Calculated properties

We ran DFT-PBE on Zr4O4Te3S [R3] and found that its bulk modulus is 111 GPa.
We ran PET-OMat-S+D3(BJ) (machine-learned potential) on Be1 Cd1 Hg2 Se4 Te4 Zn4 [Fmm2, no. 42] and found that its bulk modulus is 50 GPa.
When the copper aluminum oxide CuAl5O8 [Pmna, no. 53] is calculated with DFT-PBEsol, the bulk modulus is 214 GPa.
We ran PET-OMAD-S+D3(BJ) (machine-learned potential) on Ag3 As1 Ca3 Sb2 [P-62m, no. 189] and found that its bulk modulus is 67 GPa.
When rock-salt AgCl is calculated with GFN1-xTB (tight binding), the bulk modulus is 63 GPa. When AgCl (Fm-3m) is measured, the bulk modulus is 44.19 GPa (rock salt, single crystal, 293 K, adiabatic, ultrasonic pulse).
We ran SevenNet-l3i5 (machine-learned potential) on the iron nickel boride Fe7NiB4 [Amm2, no. 38] and found that its bulk modulus is 222 GPa.
We ran PET-OMat-S (machine-learned potential) on Ti2SnN3Br [P4/mmm] and found that its bulk modulus is 147 GPa.
When HfGeSi4N8 [Pm] is calculated with PET-OMAD-S (machine-learned potential), the bulk modulus is 198 GPa.
We ran MACE-MPA-0 (machine-learned potential) on YAl3N4 [Cmmm] and found that its bulk modulus is 219 GPa.
We ran rigid-ion Morse (force field) on Ge1 O12 Si4 Sn1 [C2, no. 5] and found that its bulk modulus is 138 GPa.
When rock-salt HfC [Fm-3m, no. 225] is calculated with WC, the bulk modulus is 255 GPa. When HfC (Fm-3m) is measured, the bulk modulus is 241 GPa (298 K).
When the cadmium mercury zinc telluride Cd3Hg2ZnTe6 [P3m1, no. 156] is calculated with DFT-PBE, the bulk modulus is 34 GPa.
When Al1 Ga1 In1 O6 Sc1 [R3, no. 146] is calculated with MACE-MPA-0 (machine-learned potential), the bulk modulus is 167 GPa.
We ran PET-MAD-S 1.6 (machine-learned potential) on GaBAsSb [R3m] and found that its bulk modulus is 81 GPa.
We ran SevenNet-0 (machine-learned potential) on the sodium silver palladium hydride NaAgPdH4 [I-4m2, no. 119] and found that its bulk modulus is 61 GPa.
When the Mn-Fe-Ni compound MnFeNi [I4mm, no. 107] is calculated with SevenNet-l3i5 (machine-learned potential), the bulk modulus is 371 GPa.
We ran MACE-MPA-0 (machine-learned potential) on the tantalum tungsten nitride Ta2WN3 [R32, no. 155] and found that its bulk modulus is 372 GPa.
When ordered Ta0.5Nb0.5AsSb0.75P0.25 [Cm, no. 8] is calculated with PET-OMat-S (machine-learned potential), the bulk modulus is 113 GPa.
When In3 P1 Sb2 [I-4m2, no. 119] is calculated with PET-OMat-S (machine-learned potential), the bulk modulus is 42 GPa.
When Sn3GeI8 [R-3m] is calculated with rVV10, the bulk modulus is 17 GPa.
We ran DFT (LDA) on SnSi2Ge3 [P3m1] and found that its bulk modulus is 73 GPa.
We ran DFT (LDA) on Na1 Nb1 S1 Se1 [P-6m2, no. 187] and found that its bulk modulus is 82 GPa.
When Ge3 Hf1 N8 Si2 [C2, no. 5] is calculated with PET-MAD-S 1.6+D3(BJ) (machine-learned potential), the bulk modulus is 179 GPa.
When Ge2 Si2 V1 W1 [P4/mmm, no. 123] is calculated with PET-OMAD-S (machine-learned potential), the bulk modulus is 180 GPa.